Calculated properties

MgO (Fm-3m), Ga on Mg's site next to interstitial H, charge +1, spin 1/2, about C4v symmetry; HSE06 hybrid DFT (remark: this charge is never the stable one); total net spin on gallium atoms 0.20 electrons; total net spin on hydrogen atoms 0.26 electrons; total net spin on magnesium atoms 0.04 electrons; total net spin on oxygen atoms 0.50 electrons
thermal ALD of Pt on Pt(111) from CpPtMe3, then (CH₃)₃CNH₂, doses: 10 Pa for 2 s then 100 Pa for 10 s, with 5 s purges; a mean-field microkinetic model on rev-vdW-DF2 (worse than guessing on published processes) (remark: this model missed its lab check; the precursor already loosens a ligand as it lands; the model has no sink for the precursor's carbon, so any that stays limits growth; no growth of Pt, with solid C favoured; that may be false, as this functional puts deposition too far uphill); net Pt loading per cycle at T = 100 °C 0.00 atoms/nm²; net Pt loading per cycle at T = 200 °C 0.00 atoms/nm²; net Pt loading per cycle at T = 300 °C 0.00 atoms/nm²; net Pt loading per cycle at T = 400 °C 0.00 atoms/nm²
(001) SnF₄ surface, reaction Sn(HCOO)* + F* + HCOOH(g) → Sn(HCOO)2* + HF(g) at a top Sn atom (originally bonded to 6 F), 1.65 nm² surface cell; r2SCAN+rVV10 (remark: not checked against measurements); ligand-uptake reaction energy 0.07 eV
perovskite (SrZrO₃)_8 cell with Bi occupying 1 and Li occupying 1 of the Sr positions, lowest-energy config. found, stress = 0, SG Pm, pseudocubic a ≤ b ≤ c, single domain, 0 K, const. strain; DFT (PBEsol) (remark: the same calculation in r2SCAN+rVV10 missed its lab check; the cell is polar, so this may be a frozen ferroelectric's response); directionally averaged static relative permittivity εr 41.3; static εr (E ∥ a) 38.1; static dielectric constant along b 39.4; static dielectric tensor component εcc 46.4
interstitial C at the coincidence interface of Si-terminated CoSi2(111) with two sheets of graphene, most stable site, solute coverage 1 atom/1.10 nm², coincidence of 3:7 surface cells, twist angle 10.9°, in-plane strain in graphene of 0.1% and 0.1%; r2SCAN+rVV10 (remark: an idealized interface, with no sites tried inside the graphene); shortest C-Si distance from the solute 2.03 Å; Bader charge of the C solute -2.52 e
diamond(100)-(2×1), with one H on each dimer atom, after adsorbing 1.0 O per nm², 1.01 nm² surface cell; r2SCAN+rVV10 (remark: a rebuilt layer, which a real surface needn't reach); Bader charge state (average net charge) of newly added O attached to 2 C -1.11 e; mean O-C bond length for added O bonded to 2 C 1.421 Å
dipalladium silicide (#189), vacancy-mediated Fe diffusion, replacing palladium, with a palladium-site vacancy as its partner; PBEsol on r2SCAN geometries (remark: the same calculation in r2SCAN missed its lab check; a lower path may be missing); activation energy for diffusion with a frozen-in vacancy concentration 1.01 eV
fluorite calcium difluoride, H in an interstitial position next to H in an interstitial position (Hᵢ–Hᵢ), charge 0, D3d symmetry, local vibrational mode: the highest of 3, mainly a stretch of H-H; r2SCAN meta-GGA; harmonic frequency 4548 cm⁻¹; wavenumber ν̃ in the harmonic approximation for ²H on both H sites of the defect 3217 cm⁻¹
perovskite CaTiO3 with 2 Gd for Ca and 1 Ca vacancy in 8 formula units, lowest arrangement found, stress-free, space group Pm; DFT (PBEsol) (remark: not checked against measurements; 4f levels left out); theoretical electronic band gap 2.54 eV
initially bare Si(100), with buckled dimers (p(2×2)), then modified (added HBr: 3.4 per nm²), recoil ejection of SiBr from the surface, kick along the outward normal to the group SiBr as a whole, which has 3 Si-Si bonds to the surface and whose Si lies 2.07 Å below the highest atom, 1.18 nm² cell at 0 K; r2SCAN meta-GGA (remark: Bader's method divides the host's own bonds unreliably); q_Bader of the kicked Si (before the kick) 0.52 e; average Bader charge on the bonded Si neighbours prior to recoil 0.28 e
a single Ti adatom on Al(100); RPBE (remark: the same calculation in r2SCAN+rVV10 missed its lab check on metal adatoms; functionals disagree on its spin); adatom adsorption energy E_ads (gas-phase atom as zero, negative if bound) -3.639 eV
gas-phase reaction BBr₃ + HN(CH₃)₂ → BBr₂N(CH₃)₂ + HBr; r2SCAN-D4//ωB97X-D3(BJ) (remark: the same calculation in ωB97M-V missed its lab check on activation energies); enthalpy barrier at 298 K with respect to the free reactants on the singlet potential energy surface -34.8 kJ mol⁻¹
La–Y co-doped polar o-phase Hf₀.₅Zr₀.₅O₂ (Pca2_1) with La on 6.25% and Y on 6.25% of cation sites, compensated by vacancies on 3.12% of O sites, no applied stress, random alloy modelled by one Hf₁₄Zr₁₄La₂Y₂O₆₂ SQS, single-domain, axis convention: 1 the longest axis, 3 parallel to P on the fluorite-referenced branch; HSE06 hybrid DFT (remark: not checked against measurements); e33 -0.72 C/m²; e31 -0.77 C/m²; e32 -0.92 C/m²; e15 0.05 C/m²; e24 0.62 C/m²
a-SiO₂ (4.1 OH/nm²), C atom (in C12H14Hf; bonded to H, 2 C and Hf; one of 8 alike) of the adsorbed product of the step O-H* + O-Hf(MeCp)2(OMe)* → (O)2Hf(MeCp)2* + MeOH (earlier: Hf(MeCp)2Me(OMe) binds at O-H and loses Me as CH4), adsorbate coverage of 0.69 per nm²; r2SCAN ΔSCF on r2SCAN+rVV10 geometries (remark: not checked against measurements; one small patch, and a learned potential made the glass; the surface is metastable, as it has a lower form; the product may have lower forms); core-level C 1s binding-energy shift (relative to C bonded to H, 2 C and Hf in gaseous Hf(MeCp)2Me(OMe), a mean over 4 such atoms) 0.40 eV; initial-state part of the C 1s shift (relative to C bonded to H, 2 C and Hf in gaseous Hf(MeCp)2Me(OMe), a mean over 4 such atoms) 0.94 eV; final-state (screening) part of the C 1s shift (relative to C bonded to H, 2 C and Hf in gaseous Hf(MeCp)2Me(OMe), a mean over 4 such atoms) -0.54 eV
beta-trisilicon tetranitride, C in an interstitial position (Cᵢ), q = -2, defect density 1×10²⁰ cm⁻³, RTA at 300 K, without phonon-carrier scattering; PBEsol (partly with r2SCAN force constants) + T-matrix and Boltzmann transport (remark: the same calculation in r2SCAN missed its lab check on dopants that give free carriers; the defect's scattering is probably a little low; this method makes the pure crystal's conductivity far too high); phonon frequency at 50% thermal conductivity accumulation 3.3 THz; phonon MFP Λ at κ_cum/κL = 50% 230 nm
bixbyite In2O3 (Ia-3), F on O's site next to a vacancy of In, on the In site with 6 O neighbours at a mean 2.19 Å, net spin 2 μB at charge +2 and 1 μB at charge +1; r2SCAN meta-GGA (remark: the same atoms are lower as another defect; one charge would lose its carrier to a band; the host also self-traps holes; from an extrapolated curve; such barriers missed their lab check, and real ones can be far lower); Marcus barrier height for hole trapping at the defect with charge +1 0.15 eV